DFT results

According to r2SCAN on HSE06 geometries, Y at the Al position (YAl) in 2H-aluminium nitride (charge +1, spin 1/2, about Cs symmetry, nucleus: N with 3 Al at 1.91 to 1.96 Å and 1 Y at 2.21 Å, with the most spin) has a quadrupole coupling eQVzz/h of ¹⁴N of 3.78 MHz and a net spin on the atom (in its Voronoi cell) of 0.580 electrons.